* non-crystalline In–Ga–Zn oxide with [In]:[Ga]:[Zn] = 1:3:2, In atom (bonded to 6 O; 3.54 Å from the defect) at an O vacancy holding one H (charge +1; as H on metal; the missing O was bonded to 1 In and 2 Ga; nearest metals Ga at 1.9 Å, Ga at 1.9 Å, In at 2.7 Å, Zn at 3.4 Å and In at 3.5 Å): r2SCAN (remark: such values missed their lab check, which had only other elements; a learned potential made the glass) QCC C_Q for In-115 94 MHz, asymmetry parameter of the nuclear quadrupole interaction 0.22
* amorphous ternary oxide containing indium and gallium in a mole ratio of 1 to 1, In atom (bonded to 6 O at 2.05 to 2.39 Å), defect-free, quenched sample 2: r²SCAN with semicore states (remark: such values missed their lab check, which had only other elements; a learned potential made the glass) QCC C_Q for In-115 -329 MHz
* amorphous InGaZnO₄ with a low mass density of 5.53 g cm⁻³, In atom (bonded to 6 O at 2.05 to 2.37 Å), defect-free, quenched sample 7: LAK on r²SCAN geometries (remark: such values missed their lab check, which had only other elements; a learned potential made the glass) QCC C_Q for In-115 242 MHz
* amorphous In-Ga-Zn oxide (In:Ga:Zn = 1:4:1), In atom (bonded to 5 O at 2.02 to 2.56 Å), defect-free, quenched sample 1: HSE06 on r²SCAN geometries (remark: such values missed their lab check, which had only other elements; a learned potential made the glass) QCC C_Q for In-115 305 MHz
* amorphous In-Ga-Zn oxide (In:Ga:Zn = 5:1:6), In atom (bonded to 6 O at 2.10 to 2.37 Å), defect-free, quenched sample 1: HSE06 on r²SCAN geometries (remark: such values missed their lab check, which had only other elements; a learned potential made the glass) QCC C_Q for In-115 -161 MHz
* amorphous In-Ga-Zn oxide (In:Ga:Zn = 5:1:3), In atom (bonded to 5 O; to 6 O without the defect; 2.96 Å from the defect) at an O vacancy holding two H (charge 0; as two H on metals; the missing O was bonded to 3 In and 1 Zn; nearest metals In at 2.0 Å, In at 2.5 Å, Zn at 2.5 Å, In at 2.7 Å and In at 2.8 Å): HSE06 on r²SCAN geometries (remark: such values missed their lab check, which had only other elements; a learned potential made the glass; includes a lasting rearrangement of the glass) QCC C_Q for In-115 326 MHz
* non-crystalline In–Ga–Zn oxide with [In]:[Ga]:[Zn] = 1:1:4, In atom (bonded to 5 O; 2.92 Å from the defect) at interstitial H (charge +1; as a hydroxyl; nearest metals Zn at 2.5 Å, In at 2.6 Å, Ga at 2.7 Å, In at 2.8 Å and Zn at 2.9 Å): r2SCAN (remark: such values missed their lab check, which had only other elements; a learned potential made the glass) QCC C_Q for In-115 -201 MHz, asymmetry parameter of the nuclear quadrupole interaction 0.71
* non-crystalline In–Ga–Zn oxide with [In]:[Ga]:[Zn] = 2:1:2, In atom (bonded to 6 O at 2.05 to 2.63 Å), defect-free, quenched sample 3: r2SCAN (remark: such values missed their lab check, which had only other elements; a learned potential made the glass) QCC C_Q for In-115 -265 MHz, asymmetry parameter of the nuclear quadrupole interaction 0.49
* In₂O₃ in the amorphous state, In atom (bonded to 6 O at 2.07 to 2.28 Å) (the lower in coupling of 2 such), defect-free, quenched sample 2: LAK on r²SCAN geometries (remark: such values missed their lab check, which had only other elements; a learned potential made the glass) QCC C_Q for In-115 -111 MHz
* non-crystalline In–Ga–Zn oxide with [In]:[Ga]:[Zn] = 10:1:1, In atom (bonded to 6 O; 3.53 Å from the defect) at interstitial H (charge -1; as a hydroxyl; nearest metals In at 2.5 Å, In at 2.8 Å, In at 2.8 Å, Ga at 2.8 Å and Zn at 2.9 Å): r2SCAN (remark: such values missed their lab check, which had only other elements; a learned potential made the glass; it may ionize in a larger cell; metals trap two of the electrons, and in HSE06 such forms are almost never as stable as charge +1; includes a lasting rearrangement of the glass) QCC C_Q for In-115 -105 MHz, asymmetry parameter of the nuclear quadrupole interaction 0.46
* non-crystalline In–Ga–Zn oxide with [In]:[Ga]:[Zn] = 2:1:1, In atom (bonded to 6 O; to 5 O without the defect; 3.64 Å from the defect) at interstitial H (charge -1; as H on metal; nearest metals Ga at 1.6 Å, Zn at 2.4 Å, In at 2.7 Å, In at 3.3 Å and In at 3.3 Å): LAK on r²SCAN geometries (remark: such values missed their lab check, which had only other elements; a learned potential made the glass; usually not the lowest form at this charge; the sign means little, as η is near 1) QCC C_Q for In-115 202 MHz
* amorphous In-Ga oxide (In:Ga = 3:1), In atom (bonded to 6 O; to 5 O without the defect; 3.86 Å from the defect) at interstitial H (charge -1; as H on metal; nearest metals Ga at 1.5 Å, In at 2.3 Å, In at 2.5 Å, In at 3.3 Å and Ga at 3.4 Å): LAK on r²SCAN geometries (remark: such values missed their lab check, which had only other elements; a learned potential made the glass; usually not the lowest form at this charge; includes a lasting rearrangement of the glass) QCC C_Q for In-115 245 MHz
* amorphous In-Zn oxide (In:Zn = 1:1), In atom (bonded to 5 O at 2.08 to 2.27 Å), defect-free, quenched sample 3: LAK on r²SCAN geometries (remark: such values missed their lab check, which had only other elements; a learned potential made the glass) QCC C_Q for In-115 -129 MHz
* non-crystalline In–Ga–Zn oxide with [In]:[Ga]:[Zn] = 4:1:1, In atom (bonded to 6 O; 3.36 Å from the defect) at interstitial H (charge -1; as a hydroxyl; nearest metals Zn at 2.3 Å, Ga at 2.5 Å, In at 2.5 Å, Zn at 2.7 Å and Ga at 2.8 Å): r2SCAN (remark: such values missed their lab check, which had only other elements; a learned potential made the glass; it may ionize in a larger cell; metals trap two of the electrons, and in HSE06 such forms are almost never as stable as charge +1) QCC C_Q for In-115 -173 MHz, asymmetry parameter of the nuclear quadrupole interaction 0.83
* amorphous ternary oxide containing indium and zinc in a mole ratio of 5 to 1, In atom (bonded to 5 O at 2.07 to 2.38 Å), defect-free, quenched sample 1: LAK on r²SCAN geometries (remark: such values missed their lab check, which had only other elements; a learned potential made the glass) QCC C_Q for In-115 -228 MHz
* non-crystalline In–Ga–Zn oxide with [In]:[Ga]:[Zn] = 2:1:3, In atom (bonded to 6 O; 2.62 Å from the defect) at interstitial H (charge -1; as a hydroxyl; nearest metals Zn at 2.4 Å, Zn at 2.5 Å, In at 2.6 Å, In at 2.6 Å and In at 2.7 Å): HSE06 on r²SCAN geometries (remark: such values missed their lab check, which had only other elements; a learned potential made the glass; metals trap two of the electrons, and in HSE06 such forms are almost never as stable as charge +1; includes a lasting rearrangement of the glass) QCC C_Q for In-115 126 MHz
* non-crystalline In–Ga–Zn oxide with [In]:[Ga]:[Zn] = 3:1:2, In atom (bonded to 6 O at 2.13 to 2.24 Å), defect-free, quenched sample 2: r2SCAN (remark: such values missed their lab check, which had only other elements; a learned potential made the glass) QCC C_Q for In-115 61 MHz, asymmetry parameter of the nuclear quadrupole interaction 0.32
* non-crystalline In–Ga–Zn oxide with [In]:[Ga]:[Zn] = 3:1:1, In atom (neighbours O at 2.04, 2.22, 2.23, 2.32 and 2.43 Å; H at 1.80 Å; nearest metal Ga at 2.93 Å; 1.8 Å from the defect) at an O vacancy holding one H (charge +1; as H on metal; the missing O was bonded to 2 In and 1 Zn; nearest metals In at 1.8 Å, Zn at 1.9 Å, In at 2.1 Å, In at 3.3 Å and Zn at 3.4 Å): r2SCAN (remark: such values missed their lab check, which had only other elements; a learned potential made the glass; includes a lasting rearrangement of the glass) QCC C_Q for In-115 -360 MHz, asymmetry parameter of the nuclear quadrupole interaction 0.50
* non-crystalline In–Ga–Zn oxide with [In]:[Ga]:[Zn] = 1:1:2, In atom (bonded to 5 O and 1 H; to 5 O without the defect; 1.85 Å from the defect) at an O vacancy holding two H (charge 0; as two H on metals; the missing O was bonded to 2 In and 2 Zn; nearest metals Zn at 2.1 Å, Zn at 2.2 Å, In at 2.2 Å, In at 2.5 Å and Zn at 3.5 Å): r2SCAN (remark: such values missed their lab check, which had only other elements; a learned potential made the glass) QCC C_Q for In-115 -161 MHz, asymmetry parameter of the nuclear quadrupole interaction 0.38
* non-crystalline In–Ga–Zn oxide with [In]:[Ga]:[Zn] = 4:2:3, In atom (bonded to 6 O at 2.08 to 2.40 Å) (the lower in coupling of 2 such), defect-free, quenched sample 2: r2SCAN (remark: such values missed their lab check, which had only other elements; a learned potential made the glass) QCC C_Q for In-115 -251 MHz, asymmetry parameter of the nuclear quadrupole interaction 0.27
* non-crystalline In–Ga–Zn oxide with [In]:[Ga]:[Zn] = 1:3:6, In atom (bonded to 5 O; 2.89 Å from the defect) at interstitial H (charge +1; as a hydroxyl; nearest metals Ga at 2.4 Å, Zn at 2.4 Å, Ga at 2.6 Å, In at 2.9 Å and Ga at 3.1 Å): LAK on r²SCAN geometries (remark: such values missed their lab check, which had only other elements; a learned potential made the glass) QCC C_Q for In-115 170 MHz
* non-crystalline In–Ga–Zn oxide with [In]:[Ga]:[Zn] = 1:2:1, In atom (bonded to 6 O; 3.45 Å from the defect) at an O vacancy holding two H (charge 0; as two H on metals; the missing O was bonded to 3 In; nearest metals In at 2.1 Å, In at 2.1 Å, In at 2.1 Å, Ga at 3.2 Å and Zn at 3.7 Å): r2SCAN (remark: such values missed their lab check, which had only other elements; a learned potential made the glass) QCC C_Q for In-115 160 MHz, asymmetry parameter of the nuclear quadrupole interaction 0.49
* non-crystalline In–Ga–Zn oxide with [In]:[Ga]:[Zn] = 2:2:1, In atom (with a share of the trapped electrons; neighbours O at 2.15, 2.17, 2.20 and 2.34 Å; nearest metal In at 2.85 Å; 2.62 Å from the defect) at interstitial H (charge -1; as a hydroxyl; nearest metals Ga at 2.4 Å, In at 2.6 Å, In at 2.6 Å, In at 2.6 Å and In at 2.9 Å): LAK on r²SCAN geometries (remark: such values missed their lab check, which had only other elements; a learned potential made the glass; it may ionize in a larger cell; metals trap two of the electrons, and in HSE06 such forms are almost never as stable as charge +1) QCC C_Q for In-115 147 MHz, asymmetry parameter of the nuclear quadrupole interaction 0.24
* amorphous ternary oxide containing indium and zinc in a mole ratio of 1 to 3, In atom (bonded to 5 O at 2.10 to 2.26 Å), defect-free, quenched sample 1: LAK on r²SCAN geometries (remark: such values missed their lab check, which had only other elements; a learned potential made the glass) QCC C_Q for In-115 244 MHz